CaYRh4Ge4 (Cmmm), substitutional Ir impurity at the Rh site (IrRh), site fraction 1/12 | vdW-DF | density of states within about 0.4 eV of the Fermi energy 0.455 states/eV per atom
hexagonal WC (P-6m2), V substituting for W, 1 in 18 | vdW-DF2 | density of states within about 0.4 eV of the Fermi energy 0.212 states/eV per atom